First-principles data

[r²SCAN+rVV10] film of Fm-3m HfC (100) on P-62m Pd2Si (0001): interfacial work of separation = 2.77 J/m2, shortest interatomic distance across the interface = 1.88 Å, contact potential difference = -0.430 eV
[r²SCAN+rVV10 with HSE06 band edges] Sc (0001)–PtSe2 monolayer interface (remark: the sheet didn't stay whole; this method failed a lab check: a barrier's change between two contacts, against spectra): n-type SBH = 1.46 eV, p-type SBH = 0.284 eV